Formula & Functional & Remark & Edge-diffusion jump rate per path along the base of the step at 25 °C [s⁻¹] & Edge-diffusion jump rate per path along the base of the step at 100 °C [s⁻¹] & Edge-diffusion jump rate per path along the base of the step at 250 °C [s⁻¹] & Edge-diffusion jump rate per path along the base of the step at 400 °C [s⁻¹] \\
\hline
single Ir adatom at an A-type step on Ir(111) with 50% In in the edge row, at every other site & transition-state theory on r²SCAN+rVV10 & this method missed its lab check on barriers; the adatom is metastable, as it's lower once it enters or rearranges the surface; the added element's arrangement is assumed & 4e-09 & 6.6e-05 & 4.3 & 2000 \\
isolated Mg adatom at a close-packed step edge of Mo(110) & transition-state theory on PBEsol with r²SCAN+rVV10's prefactor & the same calculation in r2SCAN+rVV10 missed its lab check on barriers & 2.7e+08 & 1.8e+09 & 1.5e+10 & 5.1e+10 \\
isolated ruthenium adatom at an A step on Ru(0001) & transition-state theory on PBEsol & the same calculation in r2SCAN+rVV10 missed its lab check on barriers & 4.7e-09 & 8.2e-05 & 5.7 & 2700 \\
a single Al adatom at a B step (with a triangular microfacet), with In in every second site of its edge, of Al(111) & transition-state theory on PBEsol with r²SCAN+rVV10's prefactor & the same calculation in r2SCAN+rVV10 missed its lab check on barriers; the adatom is metastable, as it's lower once it enters or rearranges the surface; the added element's arrangement is assumed & 8e+07 & 7e+08 & 8.3e+09 & 3.3e+10 \\
isolated Al adatom at a close-packed step edge of Cu(100) & transition-state theory on r²SCAN+rVV10 & this method missed its lab check on barriers & 5.3e+06 & 8.5e+07 & 2e+09 & 1.2e+10 \\
single Ru adatom at an A step (with a square microfacet) of fcc Co(111) & transition-state theory on RPBE & the same calculation in r2SCAN+rVV10 missed its lab check on barriers & 1e+08 & 8e+08 & 8.1e+09 & 2.9e+10 \\
a single Rh adatom at an A step (with a square microfacet) of Rh(111) & transition-state theory on PBEsol & the same calculation in r2SCAN+rVV10 missed its lab check on barriers & 0.29 & 130 & 140000 & 6.7e+06 \\
a single Ag adatom at a close-packed step of W(110) & transition-state theory on PBEsol with r²SCAN+rVV10's prefactor & the same calculation in r2SCAN+rVV10 missed its lab check on barriers & 1.1e+08 & 7.3e+08 & 6.1e+09 & 2e+10 \\
a single Cu adatom at an A step (with a square microfacet) of Ni(111) & transition-state theory on r²SCAN+rVV10 with RPBE's prefactor & this method missed its lab check on barriers & 2e+06 & 3.6e+07 & 9.8e+08 & 6.1e+09 \\
a single Ru adatom at a close-packed step of Ta(110) & transition-state theory on r²SCAN+rVV10 with PBEsol's prefactor & this method missed its lab check on barriers; the slab's magnetism may be an artefact & 1100 & 80000 & 1e+07 & 1.5e+08 \\